Q: What does r²SCAN give for Si on N's site in beta-Si3N4 [P63/m] (charge -1, on the N site with 3 Si at 1.73 to 1.74 Å)?
A: The ⟨q<sub>Bader</sub>⟩ over 3 N atoms at 3.2 Å from the defect centre is -2.32 e, the Q_Si (Bader, single atom at r = 3.6 Å from the defect centre) is 3.08 e and the Q_N (Bader, single atom at r = 3.7 Å from the defect centre) is -2.32 e.

Task: estimate the r2SCAN+rVV10 result for H2 adsorbed on a full inhibitor layer of butanethiol (bound by BuSH → C4H9* + S* + ½ H2; 2.7 per nm²) on clean (110) surface of tungsten (1.48 nm² cell).
Answer: supercell dipole moment change due to adsorption, positive when the positive end points to the vacuum -0.01 e Å, work function change upon adsorption 0.00 eV, zero-point vibrational energy correction to E<sub>ads</sub> 0.04 eV and molar entropy of adsorption (harmonic) at 250 °C and 1 bar -60 J/(mol K)

Task: estimate the r²SCAN result for an O atom (bonded to 4 In; 2.85 Å from the defect) at interstitial H (charge -1; as H on metal; nearest metals In at 1.9 Å, In at 1.9 Å, Zn at 2.8 Å, Zn at 2.9 Å and In at 3.1 Å) in amorphous In-Zn mixed oxide with a molar In-to-Zn ratio of 5:1 (remark: such values missed their lab check; a learned potential made the glass; usually not the lowest form at this charge; includes a lasting rearrangement of the glass).
Answer: ¹⁷O QCC (C_Q) 1.49 MHz and EFG tensor asymmetry 0.43

Task: estimate the PBE0-D3(BJ)//ωB97X-D3(BJ) result for O atom elimination from RuOBr<sub>3</sub> upon gas-phase electron capture to leave the RuBr<sub>3</sub>⁻ anion (remark: not checked against measurements).
Answer: thermochemical threshold E<sub>th</sub>(0 K) 0.43 eV